## NaHf3Pt3CuSn2Sb2 (R3m), (11-20) surface
DFT (r2SCAN) results
work function: 4.16 eV

## Na2ScAlS4 (P2/m)
DFT (r2SCAN) results
net moment: 0.00 μB per atom

## trigonal CuTmTe2 (P3m1, no. 156)
r2SCAN+rVV10 results
remark: 4f moments left out
net moment: 0.00 μB per atom

## cubic lutetium oxide fluoride (F-43m, no. 216)
DFT (r2SCAN) results
shear modulus: 78 GPa
Young's modulus: 204 GPa

## kyawthuite (BiSbO4) (C2/c)
r2SCAN+rVV10 with the gap of HSE06, with independent particles results
highest principal long-wave refractive index: 2.19
energy of the single oscillator that stands for its dispersion: 8.6 eV

## cubic RaPo (Pm-3m, no. 221)
DFT (PBEsol) results
calculated band gap: 0.75 eV

## Ge3Te4 (R-3m), spin-orbit: if heavy
Eliashberg theory (on r2SCAN's linear response, with PBEsol's spin-orbit correction) results
superconducting temperature by isotropic Eliashberg theory in r2SCAN, with any correction for spin-orbit coupling: 5.2 K
superconducting temperature by anisotropic Eliashberg theory in r2SCAN, with any correction for spin-orbit coupling: 5.6 K
electron-phonon coupling λ: 1.01
logarithmic mean energy of the phonons that couple: 7.6 meV
Sommerfeld coefficient γ in r2SCAN, with any correction for spin-orbit coupling: 21.74 mJ/(mol K²)
London penetration depth without defects in r2SCAN, with any correction for spin-orbit coupling: 73 nm

## monoclinic Fe6O7 (P21/c, no. 14)
r2SCAN+U results
energy of formation: -1.50 eV per atom

## LiLuMg2Cd4Te8 (P3m1)
DFT (r2SCAN) results
density: 5.19 g/cm³
energy above competing phases: 37 meV/atom
cohesive energy: 2.86 eV/atom

## IrSiTe3 (R-3)
HSE06+D3 results
calculated least direct gap: 1.25 eV
density: 8.26 g/cm³
energy above competing phases: 122 meV/atom

## trigonal Ga5Se6 (P-3, no. 147)
hybrid DFT (HSE06) results
energy of formation: -0.61 eV per atom

## TmTa3B8 (P6/mmm)
DFT (r2SCAN) results
remark: 4f levels left out
calculated band gap: 0.00 eV

## monoclinic CuAgSb2Se4 (C2/c, no. 15)
HSE06 with spin-orbit coupling results
excess of the least direct gap over the band gap by HSE06 with spin-orbit coupling: 0.18 eV
narrowing of HSE06's band gap by spin-orbit coupling: 0.03 eV

## hexagonal BeHfGe (P-6m2, no. 187)
DFT (PBEsol) results
shear modulus: 114 GPa
Young's modulus: 272 GPa

## monoclinic Mg3P8Te3 (P21/m, no. 11)
hybrid DFT (HSE06) results
calculated band gap: 1.46 eV

## cubic CoZn7Te8 (F-43m, no. 216)
hybrid DFT (HSE06) results
calculated band gap with spin-orbit coupling: 1.94 eV

## alpha-lanthanum metaborate, temperature: 300
DFT (r2SCAN) results
lattice thermal conductivity in its best direction at 300 K by the Boltzmann equation in r2SCAN: 10.22 W/(m K)
mean lattice thermal conductivity with one isotope of each element at 300 K by the Boltzmann equation in r2SCAN: 5.79 W/(m K)
share of the heat-carrying phonons' scattering that is by four-phonon collisions at 300 K by the Boltzmann equation in r2SCAN: 13.1 %
free path beyond which half of the heat is carried at 300 K by the Boltzmann equation in r2SCAN: 14.0 nm
lattice thermal conductivity along a at 300 K by the Boltzmann equation in r2SCAN: 6.95 W/(m K)
lattice thermal conductivity along b at 300 K by the Boltzmann equation in r2SCAN: 3.42 W/(m K)

## Pd5InAs (P4/mmm), (113) surface
DFT (r2SCAN) results
surface energy: 1.40 J/m²

## HfNb5AlSn (Pmm2)
DFT (r2SCAN) results
volume: 18.5 Å³ per atom

## tetragonal NiMgO2 (P4/mmm, no. 123), temperature: 300
Boltzmann equation in PET-OMat, on a structure that the potential relaxed and DFT didn't results
share of the lattice thermal conductivity that is tunnelling between modes at 300 K by the Boltzmann equation in a learned potential: 1.08 %
share of the heat-carrying phonons' scattering that is by four-phonon collisions at 300 K by the Boltzmann equation in a learned potential: 8.3 %
free path beyond which half of the heat is carried at 300 K by the Boltzmann equation in a learned potential: 190.5 nm
lattice thermal conductivity along a at 300 K by the Boltzmann equation in a learned potential: 32.88 W/(m K)
lattice thermal conductivity along b at 300 K by the Boltzmann equation in a learned potential: 32.88 W/(m K)
lattice thermal conductivity along c at 300 K by the Boltzmann equation in a learned potential: 29.97 W/(m K)

## hexagonal ordered Mg0.6Hg0.1Zn0.3 (P63mc, no. 186)
DFT (r2SCAN) results
bulk modulus: 53 GPa

## orthorhombic SnRb2Br2F2 (Pnma, no. 62)
r2SCAN+rVV10 results
calculated band gap: 4.18 eV

## tetragonal TiPd2O6 (P42/mnm, no. 136)
r2SCAN+U results
volume: 10.6 Å³ per atom

## tetragonal SnIn2ZnP4 (I-42m, no. 121), temperature: 300
r2SCAN+rVV10 results
lattice thermal conductivity along c at 300 K by the Boltzmann equation in r2SCAN: 39.70 W/(m K)

## InSnS2 (R-3m)
r2SCAN+rVV10, for the best-conducting or the mean polarisation results
photon energy at which transitions between bands give an ε2 of 1 for the best-conducting or the mean polarisation: 0.70 eV

## rhombohedral WSi2N4 (R3m, no. 160)
DFT (r2SCAN) results
shear modulus: 72 GPa
Young's modulus: 176 GPa

## rhombohedral palladium monohydride (R3m, no. 160)
DFT (r2SCAN) results
energy of formation: -0.07 eV per atom

## monoclinic AlCuGeSiN4 (Pc, no. 7)
r2SCAN+rVV10 results
net moment: 0.00 μB per atom

## rhombohedral InYO2 (R3m, no. 160)
HSE06 with spin-orbit coupling where it matters, averaged at 300 K, over all directions results
mean hole mass in HSE06: 0.71 mₑ

## (0 0 1) orthorhombic SnONH surface (Pnma, no. 62)
r2SCAN+rVV10 results
surface energy: 1.44 J/m²

## tetragonal Os3Ti4 (I4/mmm, no. 139)
DFT (r2SCAN) results
volume: 14.9 Å³ per atom

## tetragonal W3Ta2Sb2 (I4/mmm, no. 139), spin-orbit: if heavy
the Boltzmann equation for a metal (r2SCAN, scaled by Ziman's formula, with PBEsol's spin-orbit correction) results
phonon-limited resistivity at 77 K by Ziman's formula in r2SCAN, with any correction for spin-orbit coupling: 9.70 μΩ cm